First-principles data

Task: estimate the r²SCAN+rVV10 result for the reaction O-Si(SiCl3)Cl2* + OH → O-Si(SiCl3)Cl(OH)* + Cl (ligand's substitution by a radical; following O-H* + Si2Cl6 → O-Si(SiCl3)Cl2* + HCl; the grafted Si is bonded to one O of the surface; SiCl3 = trichlorosilyl) on α-cristobalite SiO2(101) with 4.9 single silanols per nm² (1.63 nm² cell).
Answer: TS bond length of the new Si-O bond 2.36 Å and TS bond length of the scissile Si-Cl bond 2.08 Å